DFT results

[PBE] ZrTi₂N₃ (space group P3̄m1), (101̄0)-oriented surface, 10.7 Å slab: calculated electronic band gap = 0.00 eV
[PBEsol] rutile VO₂ (space group P4₂/mnm), (100)-oriented surface, 4.5 Å slab: surface energy per unit area = 0.82 J/m^2